Calculated properties

aniline adsorbed on bare monoclinic ZrO2(001), coverage 0.93 per nm², intact by r2SCAN+rVV10 (remark: the surface is metastable, as it has a lower form) -> length of the shortest adsorbate-to-surface N-Zr bond 2.42 angstrom, minimum H-bond length, adsorbate N-H···O (H···acceptor distance) 2.16 angstrom, largest change in d(C–N) from the free to the adsorbed molecule 0.047 angstrom, largest change in d(N–H) from the free to the adsorbed molecule 0.016 angstrom